Task: estimate the DFT (r2SCAN) result for In2AlSb3 [#20].
Answer: volume 33 Å³/atom